First-principles data

Calculations on YAu2Si2 [I4/mmm, No. 139] (r2SCAN-relaxed structure) with r²SCAN+SOC + Boltzmann transport with a constant mean free path (remark: the same calculation in r2SCAN missed its lab check) yield an effective carrier density derived from the magnitude of the averaged Hall coefficient at 295 K of 1.66 ×10²² cm⁻³ and a carrier Hall mobility normalised to a mean free path of 1 nm at 295 K of 2.13 cm²/(V s).
Calculations on koutekite (Cu5As2) (r2SCAN-optimized geometry with lattice parameters c < a < b) with LAK + Boltzmann transport with a constant mean free path (remark: the same calculation in r2SCAN missed its lab check) yield an effective carrier density derived from the magnitude of the averaged Hall coefficient at 295 K of 4.90 ×10²² cm⁻³ and a carrier Hall mobility normalised to a mean free path of 1 nm at 295 K of 0.876 cm²/(V s).
Calculations on B2 LiHg (r2SCAN-relaxed structure) with r²SCAN+SOC + Boltzmann transport with a constant mean free path (remark: the same calculation in r2SCAN missed its lab check) yield an effective carrier density derived from the magnitude of the averaged Hall coefficient at 295 K of 13.7 ×10²² cm⁻³ and a carrier Hall mobility normalised to a mean free path of 1 nm at 295 K of 0.481 cm²/(V s).
Calculations on CrB-type HfPt (r²SCAN meta-GGA geometry, axes labelled b, c, a from longest to shortest) with PBEsol + Boltzmann transport with a constant mean free path (remark: the same calculation in r2SCAN missed its lab check; the lattice has imaginary phonons at 295 K in one or more functionals) yield an effective carrier density derived from the magnitude of the averaged Hall coefficient at 295 K of 4.80 ×10²² cm⁻³ and a carrier Hall mobility normalised to a mean free path of 1 nm at 295 K of 0.776 cm²/(V s).
Calculations on Zr2NiAs2 [P6_3/mmc, No. 194] (r2SCAN-relaxed structure) with r²SCAN + Boltzmann transport with a constant mean free path (remark: this method missed its lab check) yield an effective carrier density derived from the magnitude of the averaged Hall coefficient at 295 K of 0.236 ×10²² cm⁻³ and a carrier Hall mobility normalised to a mean free path of 1 nm at 295 K of 5.82 cm²/(V s).
Calculations on La2Ir3Ge5 [Ibam, No. 72] (r2SCAN-optimized geometry with lattice parameters c < a < b) with LAK + Boltzmann transport with a constant mean free path (remark: the same calculation in r2SCAN missed its lab check) yield an effective carrier density derived from the magnitude of the averaged Hall coefficient at 295 K of 2.47 ×10²² cm⁻³ and a carrier Hall mobility normalised to a mean free path of 1 nm at 295 K of 0.748 cm²/(V s).
With HSE06 + Boltzmann transport with a constant mean free path, we obtain for L12 Pd3Pb (r2SCAN-relaxed structure) (remark: the same calculation in r2SCAN missed its lab check) an effective carrier density derived from the magnitude of the averaged Hall coefficient at 295 K of 0.134 ×10²² cm⁻³ and a carrier Hall mobility normalised to a mean free path of 1 nm at 295 K of 8.77 cm²/(V s).
With HSE06 + Boltzmann transport with a constant mean free path, we obtain for Au [Fm-3m] (r2SCAN structure) (remark: the same calculation in r2SCAN missed its lab check) an effective carrier density derived from the magnitude of the averaged Hall coefficient at 295 K of 9.42 ×10²² cm⁻³ and a carrier Hall mobility normalised to a mean free path of 1 nm at 295 K of 0.773 cm²/(V s).
With LAK + Boltzmann transport with a constant mean free path, we obtain for CrB-type YSi [Cmcm] (r2SCAN structure, axes c < a < b) (remark: the same calculation in r2SCAN missed its lab check; so anisotropic that a polycrystal's value can lie far from the mean) an effective carrier density derived from the magnitude of the averaged Hall coefficient at 295 K of 4.88 ×10²² cm⁻³ and a carrier Hall mobility normalised to a mean free path of 1 nm at 295 K of 0.715 cm²/(V s).
With HSE06 + Boltzmann transport with a constant mean free path, we obtain for TaNiB [Cmcm, No. 63] (r2SCAN-optimized geometry with lattice parameters c < a < b) (remark: the same calculation in r2SCAN missed its lab check; so anisotropic that a polycrystal's value can lie far from the mean) an effective carrier density derived from the magnitude of the averaged Hall coefficient at 295 K of 2.16 ×10²² cm⁻³ and a carrier Hall mobility normalised to a mean free path of 1 nm at 295 K of 1.53 cm²/(V s).
Calculations on LaRhSn [P-62m, No. 189] (r2SCAN-relaxed structure) with HSE06 + Boltzmann transport with a constant mean free path (remark: the same calculation in r2SCAN missed its lab check) yield an effective carrier density derived from the magnitude of the averaged Hall coefficient at 295 K of 3.05 ×10²² cm⁻³ and a carrier Hall mobility normalised to a mean free path of 1 nm at 295 K of 1.02 cm²/(V s).
With LAK + Boltzmann transport with a constant mean free path, we obtain for lacunar spinel GaTa4Se8 (r2SCAN-relaxed structure) (remark: the same calculation in r2SCAN missed its lab check) an effective carrier density derived from the magnitude of the averaged Hall coefficient at 295 K of 0.530 ×10²² cm⁻³ and a carrier Hall mobility normalised to a mean free path of 1 nm at 295 K of 2.48 cm²/(V s).
Calculations on Pu2C3-type La2C3 (r2SCAN-relaxed structure) with LAK + Boltzmann transport with a constant mean free path (remark: the same calculation in r2SCAN missed its lab check) yield an effective carrier density derived from the magnitude of the averaged Hall coefficient at 295 K of 7.67 ×10²² cm⁻³ and a carrier Hall mobility normalised to a mean free path of 1 nm at 295 K of 0.159 cm²/(V s).
Calculations on HfWSi [Pnma, No. 62] (r²SCAN geometry, b < a < c setting) with r²SCAN + Boltzmann transport with a constant mean free path (remark: this method missed its lab check; the bands' parts of the mean Hall coefficient nearly cancel, so unequal scattering could change even its sign) yield an effective carrier density derived from the magnitude of the averaged Hall coefficient at 295 K of 4.15 ×10²² cm⁻³ and a carrier Hall mobility normalised to a mean free path of 1 nm at 295 K of 0.725 cm²/(V s).
Calculations on CaPd2As2 [I4/mmm, No. 139] (r2SCAN-relaxed structure) with PBEsol + Boltzmann transport with a constant mean free path (remark: the same calculation in r2SCAN missed its lab check) yield an effective carrier density derived from the magnitude of the averaged Hall coefficient at 295 K of 14.1 ×10²² cm⁻³ and a carrier Hall mobility normalised to a mean free path of 1 nm at 295 K of 0.313 cm²/(V s).
Calculations on Pd2In3 [P-3m1, No. 164] (r2SCAN-relaxed structure) with HSE06 + Boltzmann transport with a constant mean free path (remark: the same calculation in r2SCAN missed its lab check) yield an effective carrier density derived from the magnitude of the averaged Hall coefficient at 295 K of 2.73 ×10²² cm⁻³ and a carrier Hall mobility normalised to a mean free path of 1 nm at 295 K of 1.57 cm²/(V s).